According to PET-MAD-S 1.6 (machine-learned potential), InAg2MgBa (I-4m2, tetragonal) has a K_0 of 47 GPa.